DFT results

Q: What does r2SCAN+rVV10 give for Si16O31 in C2?
A: The average volume per atom is 15 Å³/atom.

Task: estimate the r2SCAN result for the (0001) surface of Nb4Pd7Mo8Se8S16 in R3m.
Answer: surface energy γ 0.2 J/m²

Q: What does r2SCAN+rVV10 give for Mn2 O8 Sr3 in R-3m?
A: The E_form is -2.6 eV/atom.

Q: What does r2SCAN give for the (110) Al2 Cu3 surface in I4/mmm (slab: large)?
A: The ΔE_Cl* (r2SCAN) is -0.95 eV.